Within rev-vdW-DF2, Al(CH3CH(CH2)CH3)(acac) adsorbed on Al-terminated RuAl(100) (acac: acetylacetonate) is found to have a nearest-neighbour distance from adsorbate Al to surface Al of 2.62 angstrom, a shortest Al-Ru distance (adsorbate Al, surface Ru) of 2.70 angstrom, a shortest C-Al distance (adsorbate C, surface Al) of 2.20 angstrom, a shortest O-Al distance (adsorbate O, surface Al) of 1.86 angstrom, an intra-adsorbate Al–C bond length of 1.98 angstrom and a largest C-C bond length inside the adsorbate of 1.54 angstrom.